Simulation summary

When Cu2CdSiS4 in Pc is calculated with Boltzmann transport with scattering in proportion to the density of states (r²SCAN's bands fitted to HSE06's, with spin-orbit coupling), the Seebeck coefficient with 10²¹ holes per cm³ at 600 K, with scattering in proportion to the density of states is 66 μV/K.